Simulation summary

Formula; Space group; Case; Functional; Theoretical widest gap near the Fermi level [eV]; Theoretical gap between filled and empty levels [eV]
monoclinic Al3Ga2In3As8; Cm; neutral gallium antisite on the indium site (Ga_In) (site 3 of 3), simulation box of 48 atoms; HSE06; 1.057; 1.057